DFT results

Ba2CoSi2O7 (C2/c)
functional: r²SCAN+U
stiffness matrix element C44: 27.7 GPa
stiffness matrix element C55: 36.9 GPa
stiffness matrix element C66: 29.5 GPa
stiffness matrix element C15: -19.8 GPa
stiffness matrix element C25: 4.0 GPa
stiffness matrix element C35: -16.0 GPa